TiCo2Be (space group Fm-3m) | r²SCAN | DOS near EF (about ±0.4 eV) 0.218 states/eV per atom
SnGeSe4 (space group P2/m), P substituting for Se (next to 2 Ge and 1 Sn), 1 in 16 | LDA (remark: doubtful: it relaxed to a cell whose proportions differ from the given one's by over 8%) | DOS near EF (about ±0.4 eV) 0.364 states/eV per atom
Si2CGe (space group Cm), neutral Ge vacancy (site 3 of 3), 36-atom cell | PBE | DOS near EF (about ±0.4 eV) 0.159 states/eV per atom
WC-type tungsten mononitride, neutral point defect V_W, 36-atom host supercell | r²SCAN | DOS near EF (about ±0.4 eV) 0.415 states/eV per atom
ThRu2B2 (space group Fddd), neutral Th vacancy, 30-atom cell | r²SCAN | DOS near EF (about ±0.4 eV) 0.344 states/eV per atom
AuInSn2 (space group P-6m2), point defect Zn_Au, 25% Zn-doped | LDA (remark: doubtful) | DOS near EF (about ±0.4 eV) 0.528 states/eV per atom
CaNiZnP2 (space group I-4m2) | PBE | DOS near EF (about ±0.4 eV) 0.416 states/eV per atom
Ti2TaCo9 (space group P4/mmm) | SCAN | DOS near EF (about ±0.4 eV) 0.881 states/eV per atom
Ti2AlN MAX phase, neutral point defect H_i, 32-atom host supercell | PBE | DOS near EF (about ±0.4 eV) 0.438 states/eV per atom
HfZrN2 (space group P-6m2), Na substituting for Hf, 25% Na | r²SCAN (remark: doubtful: the average over energy may be far from the value at the Fermi level itself, and can even change the other way) | DOS near EF (about ±0.4 eV) 0.290 states/eV per atom
AgPd2AuSn2 (space group P-3m1), Hg substituting for Au, 1 in 6 | PBE | DOS near EF (about ±0.4 eV) 0.300 states/eV per atom
Ta3Pb (space group Pm-3n) | LDA (remark: doubtful) | DOS near EF (about ±0.4 eV) 0.888 states/eV per atom
LiBC5 (space group Amm2), neutral point defect V_C (site 1 of 3), 28-atom host supercell | PBE | DOS near EF (about ±0.4 eV) 0.098 states/eV per atom
CuBiOTe (space group P4/nmm), neutral point defect Cu_Te, 32-atom host supercell | PBE | DOS near EF (about ±0.4 eV) 0.212 states/eV per atom
TiNiSi2 (space group Pmmm), V substituting for Ti, 1 in 8 | PBEsol | DOS near EF (about ±0.4 eV) 0.534 states/eV per atom
Sn2CGe (space group P3m1), Bi substituting for Ge, 1 in 9 | PBE | DOS near EF (about ±0.4 eV) 0.274 states/eV per atom